Calculated properties

Cs4TlCl5 [I4, #79], (110)-oriented surface, 7.6 Å thick film / N12 / electron affinity: 1.2 eV
Cu2TeSe3 [Cc, #9], (010)-oriented surface, 17.1 Å thick film / r²SCAN / electron affinity: 4.6 eV
Cs2SnCl4Br2 [I4/mmm], (100) surface, 3.8 Å film / DFT-LDA / electron affinity: 4.1 eV
Rb2KTcO4 [I-4, #82], (100)-oriented surface, 15.8 Å thick film / SCAN+rVV10 / electron affinity: 2.5 eV
Sb2AsSe2 [C2/m], sheet, 2 layers / HSE06+D3 / electron affinity: 3.7 eV
PtS2, 2D sheet / HSE / electron affinity: 4.2 eV
Ba2OsH6 [Fm-3m, #225], (111)-oriented surface, 18.4 Å thick film / vdW-DF2 (remark: doubtful: the pseudopotential, basis or grid may have caused an error) / electron affinity: 0.6 eV
CuBiS2 [Fdd2], (010) surface, 9.7 Å film / optB88-vdW (remark: doubtful: the cells may differ in a second way, such as a distortion that only some of them made, so their differences needn't come from the stated change) / electron affinity: 3.9 eV
Mg2ZnS2Se [Cmc21, #36], (100)-oriented surface, 6.0 Å thick film / r²SCAN / electron affinity: 2.6 eV
Ba2CaUO6 [P21/c], (010) surface, 9.1 Å film / HSE / electron affinity: 2.2 eV
ramsdellite TiO2 [Pnma, #62], (100)-oriented surface, 18.8 Å thick film / HSE / electron affinity: 4.8 eV [measured: TiO2 (rutile, P42/mnm): electron affinity = 4 eV]
anatase HfO2 [I41/amd, #141], (110)-oriented surface, 7.0 Å thick film / r²SCAN / electron affinity: 2.2 eV [measured: HfO2 (phase not stated): electron affinity = 2.7 eV]
Ba4SSe3 [R-3m], (11-20) surface, 9.2 Å film / HSE / electron affinity: 1.6 eV
YTaIr2Sb2 [Pmn21, #31], (100)-oriented surface, 11.2 Å thick film / HSE / electron affinity: 3.8 eV
laurionite-type HPbOI, (010)-oriented surface, 4.2 Å thick film / vdW-DF-C09 / electron affinity: 2.8 eV
ZrTiI4, point defect Nb_Zr in a sheet, 1/6 substitution / HISS (remark: doubtful) / electron affinity: 3.4 eV
InGaAl2O6 [C2/c, #15], (001)-oriented surface, 10.4 Å thick film / HSE / electron affinity: 4.6 eV
GeTe, point defect Se_Te in a sheet, dopant: Se, 6.25% / r²SCAN (remark: doubtful) / electron affinity: 3.5 eV
AuSbTe [C2/c, #15], (110)-oriented surface, 12.6 Å thick film / r²SCAN / electron affinity: 4.4 eV
InTe [R-3m, #166], 2D sheet, 3-layer-thick film / DFT-LDA / electron affinity: 4.3 eV
MgCuP [P4/nmm, #129], (001)-oriented surface, 6.1 Å thick film / HSE / electron affinity: 2.6 eV
H2Cd2O3, sheet / r²SCAN / electron affinity: 2.4 eV
RbVBr3, film, in (10-10) orientation,, with a thickness of about 13 Å / r²SCAN / electron affinity: 1.8 eV
Ba2GaSnAs [P21/m, #11], (100)-oriented surface, 22.6 Å thick film / r²SCAN / electron affinity: 2.8 eV
MgSnGe2O6 [R3, #146], 2D sheet, 2-layer-thick film / vdW-DF2 (remark: doubtful) / electron affinity: 3.1 eV
NaICl2 [P63/mmc, #194], (11-20)-oriented surface, 10.9 Å thick film / r²SCAN+rVV10 / electron affinity: 4.2 eV
Pb5S2SeTe2 [Imm2, #44], (010)-oriented surface, 6.2 Å thick film / r²SCAN / electron affinity: 2.9 eV
TiSiC2 [R3m, #160], (11-20)-oriented surface, 6.3 Å thick film / r²SCAN (remark: doubtful: the cells may differ in a second way, such as a distortion that only some of them made, so their differences needn't come from the stated change) / electron affinity: 3.7 eV
Ga5P4Sb [I-4, #82], (100)-oriented surface, 8.8 Å thick film / GGA-PBEsol / electron affinity: 3.9 eV
TlHF2 [I4/mcm, #140], (100)-oriented surface, 11.7 Å thick film / GGA-PBEsol / electron affinity: 3.4 eV
Cs2TeCl4Br2 [I4/mmm, #139], (101)-oriented surface, 12.2 Å thick film / GGA-PBEsol / electron affinity: 3.6 eV
Mg2HgZn2Te5 [Imm2, #44], (100)-oriented surface, 6.7 Å thick film / SOGGA / electron affinity: 3.6 eV